Task: estimate the r²SCAN+rVV10 result for the reaction H2Se(g) → SeH* + H* (dissociative adsorption; SeH goes to the Si adatom and H to the Si rest atom) at an adatom and the nearest rest atom (bare Si and bare Si) on clean Si(111)-(2×2) with adatoms (1.54 nm² slab cell) (remark: this method missed its lab check on barriers; no saddle was found; the barrier from the intact adsorbed state is unknown).
Answer: ΔE‡ (from the start of the path) 0.00 eV

Q: What does rev-vdW-DF2//r²SCAN+rVV10 give for the reaction O-Zr(C5H5)(NMe2)2* + H2O → O-Zr(C5H5)(NMe2)(OH)* + HNMe2 (co-reactant's ligand exchange; following O-H* + ZrCp(NMe2)3 → O-Zr(C5H5)(NMe2)2* + HNMe2; the grafted Zr is bonded to two O and one OH of the surface) on hydroxylated m-HfO2(001) with 7.6 bridging OH per nm² (periodic cell with a 1.06 nm² cross section) (remark: r2SCAN+rVV10 missed its lab check on barriers; a higher saddle may lie on the way; the barrier may be largely the molecule's release from another site)?
A: The intrinsic activation energy (adsorbed state to transition state) is 0.82 eV, the energy of the activated complex with the isolated reactants taken as zero is -0.02 eV and the reverse barrier from the adsorbed products is 1.06 eV.

Q: What does RPBE//r²SCAN+rVV10 give for the reaction Sn-O-H* + ZnEt2 → Sn-O-ZnEt* + C2H6 (next cycle's ligand exchange; following O-H* + SnCl4 → O-SnCl3* + HCl and then O-SnCl3* + H2O → O-SnCl2(OH)* + HCl and then O-SnCl2(OH)* + H2O → O-SnCl(OH)2* + HCl and then O-SnCl(OH)2* + H2O → O-Sn(OH)3* + HCl; the grafted Sn is bonded to one O and one OH of the surface) on OH-terminated α-cristobalite SiO2(101) with 4.9 OH nm⁻² as single silanols (periodic cell with a 1.63 nm² cross section) (remark: r2SCAN+rVV10 missed its lab check on barriers; the starting surface has a lower form)?
A: The intrinsic activation energy (adsorbed state to transition state) is 0.32 eV, the energy of the activated complex with the isolated reactants taken as zero is 0.81 eV, the reverse barrier from the adsorbed products is 1.59 eV and the maximum rise in energy from any state to a later one on the full reaction and desorption profile is 0.81 eV.

Task: estimate the HSE06-D3(BJ)//r²SCAN+rVV10 result for the reaction Si-N-H* + AlCl3 → Si-N-AlCl2* + HCl (next cycle's ligand exchange; following N-H* + SiCl4 → N-SiCl3* + HCl and then N-SiCl3* + NH3 → N-SiCl2(NH2)* + HCl and then N-SiCl2(NH2)* + NH3 → N-SiCl(NH2)2* + HCl and then N-SiCl(NH2)2* + NH3 → N-Si(NH2)3* + HCl; the grafted Si is bonded to one NH of the surface) on β-Si3N4(0001) slab with 6.0 NH2 and 6.0 NH surface sites per nm² (periodic cell with a 1.50 nm² cross section) (remark: r2SCAN+rVV10 missed its lab check on barriers).
Answer: intrinsic activation energy (adsorbed state to transition state) 0.80 eV, energy of the activated complex with the isolated reactants taken as zero -1.76 eV, reverse barrier from the adsorbed products 0.07 eV and maximum rise in energy from any state to a later one on the full reaction and desorption profile 1.11 eV

Q: What does r²SCAN+rVV10 give for the etch step (*Ge)GeBr3 → *GeBr + GeBr2(g) (GeBr2 leaving) on Ge(111), with one H on each top Ge atom (1.25 nm² cell) (remark: this method missed its lab check on barriers)?
A: The activation energy Ea is 1.04 eV and the largest forward energy span between any two states of the reaction profile, including desorption is 1.06 eV.

Task: estimate the HSE06-D3(BJ)//r²SCAN+rVV10 result for the reaction Ga(CH3)2* + H* → GaCH3* + CH4(g) (elimination from an adsorbed fragment; the group's CH3 leaves with the other site's H) at neighbouring atoms of two dimers in one row (Ge-Ga(CH3)2 and Ge-H) on otherwise H-covered Si(001)-2×1 (2.36 nm² cell) (remark: not checked against measurements).
Answer: energy barrier 1.69 eV and reverse barrier from the adsorbed products 1.66 eV